First-principles data

At the r²SCAN level, Cu2HgSnS2TeSe (space group Cm) shows a mean distance from Se to its 4 nearest neighbours of 2.531 Å and a mean distance from Te to its 4 nearest neighbours of 2.665 Å.
According to PBEsol+DMFT, Mn2PtGe (space group P4/mmm) (under uniaxial strain of -3.6% in the [100] direction) has a largest lasting moment of a d shell in the paramagnet of 3.510 μB and a largest instantaneous moment of a d shell of 3.674 μB.
At the PBEsol level, Hg2SSe (space group I-42d) (remark: without LO-TO splitting) shows a top optical phonon of 262 cm⁻¹.
At the r²SCAN level, GaAlP2 (space group P3m1) (under uniaxial strain of +1% in the [11-20] direction) shows a volume of 20.5 Å³ per atom.